formula  symmetry  system  theory  result
TiGeSi  F222, No. 22  -  DFT (PBEsol)  energy of formation -0.57 eV/atom
WMoTe4  -  sheet, -2.4% biaxial strain in its plane  Stillinger-Weber (force field)  energy relative to the unstrained cell 14.48 meV/atom; mean in-plane stress, positive in tension -2.760 N/m
FeCoCu  P3m1  -  MACE-MPA-0 (machine-learned potential)  bulk modulus 148 GPa
IrCu  C2/m  -  SevenNet-l3i5 (machine-learned potential)  bulk modulus 195 GPa
TaSe2  -  isolated sheet, uniaxially strained in-plane by +2%, normal to a shortest lattice vector  DFT (r2SCAN)  work function 5.51 eV
AlIn2ScO6  R3, No. 146  -  SevenNet-l3i5+D3(BJ) (machine-learned potential)  energy of formation -2.46 eV/atom
CdMgSSe  P3m1, No. 156  -  DFT (PBEsol)  mean electron mass 0.16 m_e
TiZrCaSrO6  I-4, No. 82  uniaxial strain ∥ [100]: -1%  DFT-LDA  energy relative to the unstrained cell 0.845 meV/atom; uniaxial stress, positive in tension -2.232 GPa